Simulation summary

Q: What does HSE06 give for Na₆CeO₅ [Cmcm, orthorhombic]?
A: The calculated least direct gap is 3.88 eV and the calculated band gap with spin-orbit coupling is 3.80 eV.

Task: estimate the HSE06 result for Al2(PO4)(OH)3 [C2/m].
Answer: calculated least direct gap 7.40 eV

Q: What does HSE06 give for EuHfF₇ [P2₁, monoclinic]?
A: The calculated least direct gap is 5.21 eV.

Task: estimate the HSE06 result for BaCu₂Te₂ [Pnma, orthorhombic].
Answer: calculated least direct gap 1.23 eV and calculated band gap with spin-orbit coupling 1.05 eV

Task: estimate the HSE06 result for YMoN3 [R3c].
Answer: calculated least direct gap 2.37 eV

Q: What does HSE06 give for Na₂CaI₄ [Cmmm, orthorhombic]?
A: The calculated least direct gap is 4.96 eV.

Task: estimate the HSE06 result for Mg₂ZnTe₃ [Cmc2₁, orthorhombic].
Answer: calculated least direct gap 3.03 eV and calculated band gap with spin-orbit coupling 2.73 eV

Task: estimate the HSE06 result for RuSn [P2₁3, cubic].
Answer: calculated least direct gap 0.54 eV

Q: What does HSE06 give for K2PbF4 [Pbam]?
A: The calculated least direct gap is 5.78 eV.

Q: What does HSE06 give for B₁₈H₁₆S₂ [P2₁/c, monoclinic]?
A: The calculated least direct gap is 5.24 eV.

Q: What does HSE06 give for Al₂SiTe [P3̄m1, trigonal]?
A: The calculated least direct gap is 0.68 eV.

Q: What does HSE06 give for Sr₃(AsO₄)₂ [R3̄m, rhombohedral]?
A: The calculated least direct gap is 6.21 eV and the calculated band gap with spin-orbit coupling is 6.14 eV.

Task: estimate the HSE06 result for BiGaS₃ [P2₁/m, monoclinic].
Answer: calculated least direct gap 2.44 eV and calculated band gap with spin-orbit coupling 1.81 eV

Task: estimate the HSE06 result for Mg5TeSe4 [I-4m2].
Answer: calculated least direct gap 2.98 eV

Q: What does HSE06 give for Li₅SbO₅ [C2/m, monoclinic]?
A: The calculated least direct gap is 5.31 eV.

Task: estimate the HSE06 result for NdNb2O6F [Imma] (remark: 4f levels left out).
Answer: calculated least direct gap 4.19 eV and calculated band gap with spin-orbit coupling 3.95 eV